Computed values

* SiBr4 on clean anatase TiO2(101), molecularly adsorbed at 0.86 per nm²: r2SCAN+rVV10 (remark: at best metastable, as a reacted form is lower in r2SCAN+rVV10) shortest bond from adsorbate Br to surface Ti 2.62 Å, shortest bond from adsorbate Si to surface O 1.67 Å, largest Br-Si bond length change upon adsorption 0.339 Å
* adsorbed Br2 on the NH-terminated TiN(111) surface, with NH groups occupying all of the next N positions, coverage 1.08 per nm², reacted: split into Br (on Ti) and Br (unbound), 1 Br-Br bond opened: r2SCAN+rVV10 (remark: an idealized termination) shortest bond from adsorbate Br to surface Ti 2.35 Å, shortest H···Br hydrogen-bond distance (surface N-H donor) 2.24 Å
* SiHBr3(ads) on TiSi(210) (Si-term., b < c < a): rev-vdW-DF2 (remark: some starts fell apart, so it may be short-lived) shortest Br–Ti bond length between adsorbate and surface 2.67 Å, shortest Si–Ti bond length between adsorbate and surface 2.50 Å, shortest Si-Si bond length at the adsorbate/surface interface 2.83 Å, shortest H–Ti bond length between adsorbate and surface 1.81 Å, largest Br-Si bond length inside the adsorbate 2.47 Å, d_Si–H of the adsorbed species 1.67 Å